formula, symmetry, method, density of states within about 0.2 eV of the Fermi level [states/eV per atom], mean Fermi velocity [10⁵ m/s]
ScLaInSn, "F-43m, No. 216", LDA (VWN), 1.049, 3.167